{"formula": "Be₂Si₂As₃P", "sg": "Pm", "xc": "DFT (LDA)", "remark": "doubtful: it includes the strain energy of another functional's geometry", "excess enthalpy over a mechanical mixture of Pmn21 BeSiP₂ and Pmn21 BeSiAs₂ [meV per atom]": 2.463}